DFT results

crystal & symmetry & method & remark & formation energy from the elements [eV per atom] & experiment \\
\hline
TiO & P$\bar{6}$m2 & AM05 & doubtful: it includes the strain energy of another functional's geometry & -2.52 & TiO (phase not stated): formation enthalpy = -518 kJ/mol (298 K) \\